Calculated properties

With r2SCAN+rVV10 with HSE06 band edges, we obtain for I-43d Bi4Si3O12(110) on Cmcm BaPdS2(010) (remark: this method missed its lab check) an Ec(Bi4Si3O12) - Ec(BaPdS2) of 1.07 eV. Calculations on the 193Ir Mössbauer spectrum of Ti6IrTe2 (P-62m) with r2SCAN yield an iridium quadrupole splitting Δ of 5.60 mm/s, a zz component of the Ir electric-field-gradient tensor in its principal axis system of 36.3 ×10²¹ V/m² and an asymmetry parameter η of the Ir EFG tensor of 0.00. With r2SCAN+U+rVV10, we obtain for Fe(O2)F2 (P-1, #2) a zz component of the Fe electric-field-gradient tensor in its principal axis system of 15.3 ×10²¹ V/m², an asymmetry parameter η of the Fe EFG tensor of 0.41, a zz component of the O electric-field-gradient tensor in its principal axis system of 14.4 ×10²¹ V/m², an asymmetry parameter η of the O EFG tensor of 0.01, a size of the O NMR quadrupolar coupling CQ of 8.91 MHz and a highest NQR transition frequency for O of 2.67 MHz. With r2SCAN+rVV10, we obtain for TlAg2OsCl8 (P-1, #2) a size of the Os NMR quadrupolar coupling CQ of 125 MHz and a highest NQR transition frequency for Os of 65.9 MHz.